Calculated properties

| Formula | Space group | System | Functional | Remark | Result |
|---|---|---|---|---|---|
| Si3Sn2C | P321, trigonal | - | DFT (PBEsol) | doubtful | ε(0) 19 |
| Na3SbSeS3 | R3m, rhombohedral | - | HSE06 hybrid DFT | - | computed maximum gap around the Fermi energy 2.810 eV; computed HOMO-LUMO energy gap ΔEHL 2.810 eV |
| TaCu | R-3m, rhombohedral | (10-10) face, film 5.6 angstroms in thickness | DFT (PBEsol) | - | specific surface energy 2.1 J/m^2 |
| Mg3CuCl8 | P2/m, monoclinic | sheet, 1-layer | PBE+D3(BJ) | - | avg. NN distance rNN 2.457 Å; distance between the outermost atomic planes 2.807 Å; a-axis length 6.170 Å; b lattice parameter 7.196 Å |
| TaSiC2 | P3m1, trigonal | arsenic substitutional on carbon (next to 3 Si and 1 Ta), substitution level 1/18 | DFT (PBEsol) | doubtful: it includes the strain energy of another functional's geometry | energy of substitution 0.1 eV |
| Bi3SbSe3Te3 | Pm, monoclinic | sheet, 2-layer | PBE+D3(BJ) | - | average electron effective mass 0.11 m0 |
| perovskite barium zirconium sulfide | - | - | DFT (PBEsol) | - | E_form -1.9 eV/atom |
| Al2SbBi | Pm | neutral Sb vacancy (site 1 of 3), 24-atom cell | DFT (PBEsol) | - | mean outward relaxation of the nearest neighbours around the defect -0.302 Å; maximum host-atom displacement 0.857 Å |